Simulation summary

r2SCAN with half a core hole gives an O atom (neighbours Zn at 2.04 Å (which has 4 O), Zn at 2.04 Å (5 O), In at 2.11 Å (6 O), In at 2.21 Å (6 O)) in amorphous In-Zn oxide (In:Zn = 1:3) (defect-free, quenched sample 2, 1 eV broadening, energy scale calibrated to ZnO's measured peak) (remark: not checked against measurements; a learned potential made the glass) an absolute height of the 1st of 2 peaks in the oxygen K-edge absorption spectrum of 0.87 Mb and an absolute height of the 2nd of 2 peaks in the oxygen K-edge absorption spectrum of 1.17 Mb.
r2SCAN with half a core hole gives an O atom (neighbours Ga at 1.93 Å (which has 5 O), Zn at 2.04 Å (4 O), In at 2.19 Å (6 O), In at 2.22 Å (6 O)) in a-InGaZnO4 (cooling rate 270 K/ps) (pristine, quenched model 4, 1 eV broadening, energies calibrated against the measured ZnO peak) (remark: not checked against measurements; a learned potential made the glass) an absolute height of the 1st of 2 peaks in the oxygen K-edge absorption spectrum of 1.30 Mb and an absolute height of the 2nd of 2 peaks in the oxygen K-edge absorption spectrum of 1.09 Mb.
r2SCAN with a full core hole gives an O atom (neighbours Ga at 1.95 Å (which has 5 O), In at 2.12 Å (6 O), In at 2.18 Å (6 O), In at 2.18 Å (6 O)) in amorphous In-Ga-Zn-O (In:Ga:Zn = 3:1:1) (pristine, quenched model 3, 1 eV broadening, energies calibrated against the measured ZnO peak) (remark: not checked against measurements; a learned potential made the glass) an absolute height of the 1st of 2 peaks in the oxygen K-edge absorption spectrum of 1.26 Mb and an absolute height of the 2nd of 2 peaks in the oxygen K-edge absorption spectrum of 0.99 Mb.
r2SCAN with a full core hole gives an O atom (neighbours Ga at 1.89 Å (which has 5 O), Zn at 2.08 Å (5 O), In at 2.10 Å (6 O), In at 2.26 Å (6 O)) in amorphous In-Ga-Zn-O (In:Ga:Zn = 4:2:3) (pristine, quenched model 4, 1 eV broadening, energies calibrated against the measured ZnO peak) (remark: not checked against measurements; a learned potential made the glass) an absolute height of the 1st of 4 peaks in the oxygen K-edge absorption spectrum of 1.15 Mb, an absolute height of the 2nd of 4 peaks in the oxygen K-edge absorption spectrum of 0.60 Mb, an O K-edge absorption cross section at the 3rd of 4 peaks of 0.71 Mb and an O K-edge XAS peak cross-section (peak 4 of 4) of 0.42 Mb.
r2SCAN with a full core hole predicts that an O atom (of a hydroxyl; neighbours In at 2.16 Å (which has 5 O), In at 2.33 Å (5 O), In at 2.34 Å (6 O); H at 0.967 Å; 0.97 Å from the defect) at interstitial H (charge +1; as a hydroxyl; nearest metals In at 2.7 Å, In at 2.7 Å, In at 2.7 Å, In at 2.8 Å and In at 2.9 Å) in In2O3 (amorphous) (1 eV line broadening, absolute energy scale set by the measured peak of ZnO) (remark: not checked against measurements; a learned potential made the glass) has an absolute height of the 1st of 2 peaks in the oxygen K-edge absorption spectrum of 1.23 Mb and an absolute height of the 2nd of 2 peaks in the oxygen K-edge absorption spectrum of 0.95 Mb.
LAK with a full core hole on r2SCAN geometries predicts that an O atom (neighbours Ga at 1.89 Å (which has 4 O), Zn at 2.02 Å (4 O), In at 2.24 Å (6 O), In at 2.42 Å (5 O); 2.7 Å from the defect) at an O vacancy (charge 0; the missing O was bonded to 4 In; nearest metals In at 1.7 Å, In at 1.9 Å, In at 2.1 Å, In at 2.6 Å and Zn at 3.2 Å) in amorphous In-Ga-Zn-O (In:Ga:Zn = 5:1:3) (1 eV line broadening, absolute energy scale set by the measured peak of ZnO) (remark: not checked against measurements; a learned potential made the glass; it may ionize in a larger cell) has an absolute height of the 1st of 2 peaks in the oxygen K-edge absorption spectrum of 0.94 Mb and an absolute height of the 2nd of 2 peaks in the oxygen K-edge absorption spectrum of 0.95 Mb.
LAK with a full core hole on r2SCAN geometries gives an O atom (neighbours Ga at 1.85 Å (which has 4 O), Ga at 1.85 Å (4 O), In at 2.15 Å (5 O)) in amorphous In-Ga-Zn oxide (In:Ga:Zn = 2:2:1) (defect-free, quenched sample 4, 1 eV broadening, energy scale calibrated to ZnO's measured peak) (remark: not checked against measurements; a learned potential made the glass) an absolute height of the 1st of 3 peaks in the oxygen K-edge absorption spectrum of 1.01 Mb, an absolute height of the 2nd of 3 peaks in the oxygen K-edge absorption spectrum of 0.69 Mb and an O K-edge absorption cross section at the 3rd of 3 peaks of 0.41 Mb.
r2SCAN with half a core hole predicts that an O atom (of a hydroxyl; neighbours In at 2.08 Å (which has 5 O), In at 2.13 Å (6 O); H at 0.970 Å; 0.97 Å from the defect) at interstitial H (charge +1; as a hydroxyl; nearest metals In at 2.5 Å, In at 2.7 Å, Ga at 2.7 Å, In at 2.8 Å and In at 2.9 Å) in amorphous In-Ga-Zn-O (In:Ga:Zn = 10:1:1) (1 eV line broadening, absolute energy scale set by the measured peak of ZnO) (remark: not checked against measurements; a learned potential made the glass; includes a lasting rearrangement of the glass) has an absolute height of the 1st of 3 peaks in the oxygen K-edge absorption spectrum of 0.89 Mb, an absolute height of the 2nd of 3 peaks in the oxygen K-edge absorption spectrum of 1.19 Mb and an O K-edge absorption cross section at the 3rd of 3 peaks of 0.64 Mb.
r2SCAN with a full core hole predicts that an O atom (neighbours In at 2.08 Å (which has 5 O), In at 2.10 Å (5 O), In at 2.21 Å (6 O), In at 2.29 Å (5 O)) in amorphous In-Zn oxide (In:Zn = 1:1) (defect-free, quenched sample 3, 1 eV broadening, energy scale calibrated to ZnO's measured peak) (remark: not checked against measurements; a learned potential made the glass) has an absolute height of the 1st of 2 peaks in the oxygen K-edge absorption spectrum of 1.08 Mb and an absolute height of the 2nd of 2 peaks in the oxygen K-edge absorption spectrum of 0.68 Mb.
r2SCAN with half a core hole gives an O atom (neighbours Zn at 1.94 Å (which has 5 O), In at 2.04 Å (6 O), In at 2.18 Å (4 O); 3.98 Å from the defect) at an O vacancy (charge 0; the missing O was bonded to 2 In, 1 Ga and 1 Zn; nearest metals Ga at 1.6 Å, In at 1.8 Å, Zn at 2.3 Å, In at 2.7 Å and In at 3.5 Å) in amorphous In-Ga-Zn-O (In:Ga:Zn = 5:1:6) (1 eV line broadening, absolute energy scale set by the measured peak of ZnO) (remark: not checked against measurements; a learned potential made the glass) an absolute height of the 1st of 4 peaks in the oxygen K-edge absorption spectrum of 0.86 Mb, an absolute height of the 2nd of 4 peaks in the oxygen K-edge absorption spectrum of 0.84 Mb, an O K-edge absorption cross section at the 3rd of 4 peaks of 0.68 Mb and an O K-edge XAS peak cross-section (peak 4 of 4) of 0.66 Mb.
LAK with a full core hole on r2SCAN geometries gives an O atom (neighbours In at 2.06 Å (which has 5 O), In at 2.07 Å (6 O), In at 2.12 Å (5 O), Zn at 2.48 Å (5 O)) in amorphous In-Ga-Zn oxide (In:Ga:Zn = 4:1:1) (defect-free, quenched sample 4, 1 eV broadening, energy scale calibrated to ZnO's measured peak) (remark: not checked against measurements; a learned potential made the glass) an absolute height of the 1st of 3 peaks in the oxygen K-edge absorption spectrum of 0.96 Mb, an absolute height of the 2nd of 3 peaks in the oxygen K-edge absorption spectrum of 0.76 Mb and an O K-edge absorption cross section at the 3rd of 3 peaks of 0.62 Mb.
r2SCAN with half a core hole gives an O atom (neighbours Zn at 1.96 Å (which has 4 O), In at 2.15 Å (5 O), In at 2.16 Å (6 O), In at 2.25 Å (6 O)) in amorphous In-Ga-Zn-O (In:Ga:Zn = 2:1:2) (pristine, quenched model 4, 1 eV broadening, energies calibrated against the measured ZnO peak) (remark: not checked against measurements; a learned potential made the glass) an absolute height of the 1st of 2 peaks in the oxygen K-edge absorption spectrum of 0.94 Mb and an absolute height of the 2nd of 2 peaks in the oxygen K-edge absorption spectrum of 1.02 Mb.